Within r²SCAN on HSE06 geometries, interstitial Ni in 4H-SiC [P63mc] (4H polytype, charge +1, spin 1/2, about Cs symmetry, nucleus: Ni with 4 C at 1.90 to 2.07 Å and 6 Si at 2.22 to 2.37 Å, part of the defect and with the most spin) is found to have a ∫(ρ↑ − ρ↓) dV over the atom's Voronoi cell of 0.443 electrons.
N on O's site in monoclinic HfO2 [P21/c] (charge +2, spin 1/2, on the O site with 3 Hf at a mean 2.08 Å, about C1 symmetry, nucleus: Hf with 6 O at 2.05 to 2.23 Å and 1 N at 2.24 Å, 2.24 Å from the atom with the most spin) was studied in HSE06, where its ∫(ρ↑ − ρ↓) dV over the atom's Voronoi cell equals -0.005 electrons, its p-orbital spin population in the atom's PAW sphere equals -0.001 electrons and its Nd↑ − Nd↓ in the atom's PAW sphere equals -0.006 electrons.